Computed values

| crystal | space group | system | functional | remark | isotropic ²⁷Al HFCC [MHz] | ²⁷Al anisotropic hyperfine constant b (A∥ = a + 2b) [MHz] |
|---|---|---|---|---|---|---|
| wurtzite aluminum nitride | P6₃mc, no. 186 | Si_Al–Ti_Al center, charge -1, spin 3/2, about C1 symmetry, nucleus: Al with 4 N at 1.89 to 1.96 Å, 2.87 Å from the atom with the most spin | DD-PBE0 on HSE06 geometries | the isotropic part lacks core polarization | 14.9 | 4.10 |